NiAg8In5 (Amm2), at 10 GPa by r²SCAN -> longest distance from Ni to its first shell of neighbours 3.007 Å, change in volume -8.573 %
Ti3Ni4Ge4 (Immm), at 9 GPa by r²SCAN -> longest distance from Ni to its first shell of neighbours 2.729 Å, change in volume -4.666 %
La₂Ni₃ (#64) by r²SCAN -> longest distance from Ni to its first shell of neighbours 2.497 Å
MnNi₅Cu₆ (#71) by r²SCAN -> longest distance from Ni to its first shell of neighbours 2.555 Å